- rhombohedral PbCaSSe in R3m, No. 160: r²SCAN directional harmonic mean hole mass ⟨1/m_h*⟩⁻¹ 0.329 m₀